DFT results

LDA (VWN) gives BaSe3 (space group Cmcm) (remark: doubtful: it includes the strain energy of another functional's geometry) an energy relative to the P-421m structure of 104.9 meV/atom.